Calculated properties

Q: What does RPBE on r²SCAN geometries give for tungsten diffusing by the vacancy mechanism in silver (Ag) (space group Fm3̄m) (occupying the Ag lattice site, associated with a missing Ag atom)?
A: The magnetic moment of W (in the lowest state) is 2.12 μB.